Computed values

A freestanding sheet of ordered W$_{0.5}$Mo$_{0.5}$S$_{2}$ (+2% uniaxial strain along a shortest lattice vector) was studied in Stillinger-Weber (force field), where its E$_{strain}$ equals 3.757 meV atom⁻¹ and its uniaxial stress as force per unit width (positive for tension) equals 2.107 N/m.

Within DFT (PBEsol), a sheet of TiSn2S6 (+1.5% biaxial strain in its plane) is found to have an E$_{strain}$ of 3.753 meV atom⁻¹ and an average in-plane stress (tensile positive) of 1.248 N/m.

Within PBE+D3(BJ), GeSSe$_{3}$Sn in Pm (+0.8% biaxial strain in the (001) plane) is found to have an E$_{strain}$ of 1.007 meV atom⁻¹ and a mean in-plane stress (negative in compression) of 0.939 GPa.

Within DFT (PBEsol), O$_{6}$SiSnZn$_{2}$ in R3 (+3% biaxial strain in the (11-20) plane, other dimensions held) is found to have an E$_{strain}$ of 23.75 meV atom⁻¹ and a mean in-plane stress (negative in compression) of 12.39 GPa.

Within DFT (PBE), ordered GaAs$_{0.4}$Sb$_{0.6}$ in R3m (-1.5% uniaxial strain along [0001]) is found to have an E$_{strain}$ of 1.963 meV atom⁻¹ and an applied uniaxial stress (σ > 0 for tension) of -1.427 GPa.

Within PET-OMat-S (machine-learned potential), anatase titanium(IV) oxide in I4$_{1}$/amd (+2% biaxial strain in the (001) plane) is found to have an E$_{strain}$ of 8.143 meV atom⁻¹ and a mean in-plane stress (negative in compression) of 5.390 GPa.

Within CHGNet 0.3.0 (machine-learned potential), Mg2Cd2ZnHgTe6 in C2 (+1% biaxial strain in the (100) plane) is found to have an E$_{strain}$ of 0.238 meV atom⁻¹ and a mean in-plane stress (negative in compression) of 0.116 GPa.

Within DFT (PBEsol), ordered Sc$_{0.5}$In$_{0.5}$N in C2/m (+2% biaxial strain in the (001) plane, other dimensions held) (remark: doubtful) is found to have an E$_{strain}$ of 13.11 meV atom⁻¹.

O$_{6}$PbSrTi$_{2}$ in Fm$\bar{3}$m (+0.75% uniaxial strain along [111]) was studied in PET-OMAD-S (machine-learned potential), where its E$_{strain}$ equals 0.555 meV atom⁻¹ and its applied uniaxial stress (σ > 0 for tension) equals 1.950 GPa.

BaCaHfZrO6 in I-4 (+1% biaxial strain in the (100) plane, other dimensions held) was studied in MACE-MPA-0 (machine-learned potential), where its E$_{strain}$ equals 3.336 meV atom⁻¹ and its mean in-plane stress (negative in compression) equals 3.666 GPa.

A freestanding sheet of Al$_{5}$Ga$_{3}$Se$_{4}$Te$_{4}$ (+1.6% biaxial strain in its plane) was studied in PET-OMat-S (machine-learned potential), where its E$_{strain}$ equals 3.969 meV atom⁻¹ and its average in-plane stress (tensile positive) equals 1.126 N/m.

Within PET-OMAD-S (machine-learned potential), monoclinic aluminum orthoniobate in C2/m (+3% biaxial strain in the (100) plane) is found to have an E$_{strain}$ of 20.01 meV atom⁻¹ and a mean in-plane stress (negative in compression) of 8.668 GPa.

Within DFT (PBEsol), ordered Ge$_{2.5}$Si$_{0.5}$N$_{4}$ in Pm (+0.5% uniaxial strain along [010]) is found to have an E$_{strain}$ of 0.348 meV atom⁻¹ and an applied uniaxial stress (σ > 0 for tension) of 1.911 GPa.

HgZnSeTe in R3m (-3% biaxial strain in the (10-10) plane) was studied in SevenNet-l3i5 (machine-learned potential), where its E$_{strain}$ equals 10.10 meV atom⁻¹ and its mean in-plane stress (negative in compression) equals -1.774 GPa.

HfNbO4 in P-4m2 (biaxial ε_∥ = +2%, (001) plane) was studied in DFT (PBE), where its E$_{strain}$ equals 14.83 meV atom⁻¹ and its mean in-plane stress (negative in compression) equals 10.88 GPa.

Within DFT (PBEsol), CuPd$_{3}$ in Cmmm (-0.8% biaxial strain in the (001) plane) (remark: doubtful) is found to have an E$_{strain}$ of 1.903 meV atom⁻¹.

Within EAM (force field), Cu in Fm-3m (+3% uniaxial strain along [111]) is found to have an E$_{strain}$ of 6.828 meV atom⁻¹ and an applied uniaxial stress (σ > 0 for tension) of 6.238 GPa.

Within CHGNet 0.3.0 (machine-learned potential), ordered ZnS$_{0.75}$Se$_{0.25}$ in P3m1 (+1% biaxial strain in the (11-20) plane) is found to have an E$_{strain}$ of 1.052 meV atom⁻¹ and a mean in-plane stress (negative in compression) of 0.812 GPa.

Al$_{2}$GaSb$_{3}$ in P3m1 (+0.8% biaxial strain in the (10-10) plane) was studied in DFT (PBEsol), where its E$_{strain}$ equals 1.173 meV atom⁻¹ and its mean in-plane stress (negative in compression) equals 0.833 GPa.

ordered Si$_{0.5}$Ge$_{0.25}$Sn$_{0.25}$ in P$\bar{4}$m2 (+2.4% biaxial strain in the (001) plane) was studied in PET-OMat-S (machine-learned potential), where its E$_{strain}$ equals 9.266 meV atom⁻¹ and its mean in-plane stress (negative in compression) equals 2.434 GPa.

Within PET-OMat-S (machine-learned potential), ordered Cd$_{0.5}$Zn$_{0.5}$S in P3m1 (-2.4% uniaxial strain along [1-100]) is found to have an E$_{strain}$ of 2.522 meV atom⁻¹ and an applied uniaxial stress (σ > 0 for tension) of -1.436 GPa.

Within DFT-LDA, tetragonal tungstia in P4/nmm (-3% biaxial strain in the (001) plane, other dimensions held) is found to have an E$_{strain}$ of 47.26 meV atom⁻¹ and a mean in-plane stress (negative in compression) of -18.06 GPa.

Within SevenNet-l3i5 (machine-learned potential), FeMnNi$_{2}$ in Pmmm (+3.38% shear strain between [001] and [010]) is found to have an E$_{strain}$ of 4.864 meV atom⁻¹ and a tangential stress of 4.093 GPa.

ordered Ge$_{0.5}$Si$_{0.5}$O$_{2}$ in Cmmm (+2% uniaxial strain along [001]) was studied in PET-OMat-S (machine-learned potential), where its E$_{strain}$ equals 4.930 meV atom⁻¹ and its applied uniaxial stress (σ > 0 for tension) equals 8.697 GPa.

Within PET-MAD-S 1.6 (machine-learned potential), wurtzite indium monophosphide (+1% uniaxial strain along [0001]) is found to have an E$_{strain}$ of 0.906 meV atom⁻¹ and an applied uniaxial stress (σ > 0 for tension) of 1.130 GPa.

Al$_{3}$AsNP in P3m1 (-2.4% uniaxial strain along [0001]) was studied in DFT-LDA, where its E$_{strain}$ equals 6.196 meV atom⁻¹ and its applied uniaxial stress (σ > 0 for tension) equals -4.725 GPa.

Within r2SCAN meta-GGA, cubic caesium lead fluoride in Pm$\bar{3}$m (+1% biaxial strain in the (001) plane) is found to have an E$_{strain}$ of 1.142 meV atom⁻¹ and a mean in-plane stress (negative in compression) of 1.115 GPa.

Within PBE+D3(BJ), CuPt-ordered InP$_{0.5}$As$_{0.5}$ (+0.5% uniaxial strain along [0001]) is found to have an E$_{strain}$ of 0.198 meV atom⁻¹ and an applied uniaxial stress (σ > 0 for tension) of 0.468 GPa.

Cd4ZnHgTe6 in Pm (+2.25% uniaxial strain along [010]) was studied in Stillinger-Weber (force field), where its E$_{strain}$ equals 2.744 meV atom⁻¹ and its applied uniaxial stress (σ > 0 for tension) equals 1.209 GPa.

ordered GaP$_{0.2}$As$_{0.8}$ in R3m (+1.5% biaxial strain in the (0001) plane, other dimensions held) was studied in GFN1-xTB (tight binding), where its E$_{strain}$ equals 4.463 meV atom⁻¹ and its mean in-plane stress (negative in compression) equals 1.960 GPa.

Li$_{2}$O$_{2}$Pd in Immm (-0.75% uniaxial strain along [010]) was studied in MACE-MPA-0 (machine-learned potential), where its E$_{strain}$ equals 0.219 meV atom⁻¹ and its applied uniaxial stress (σ > 0 for tension) equals -0.866 GPa.

Cd$_{2}$Te$_{3}$Zn in I$\bar{4}$m2 (-1% uniaxial strain along [001]) was studied in bond-order (force field), where its E$_{strain}$ equals 0.333 meV atom⁻¹ and its applied uniaxial stress (σ > 0 for tension) equals -0.334 GPa.